DFT results

formula; symmetry; system; theory; out-of-plane strain ε⊥ for the (0001) orientation [%]
WMoSi2C4; P3m1; +0.5% biaxial strain in the (0001) plane; PBEsol; -0.306
HgCd3S2Se2; No. 156; (0001) in-plane biaxial strain of +3%; PBEsol; -2.745
β-MoSi2; P6222; +2% biaxial strain in the (0001) plane; PBE; -1.137
Ga4Se3S; P3m1; -1.5% biaxial strain in the (0001) plane; r2SCAN+D3(BJ); 0.695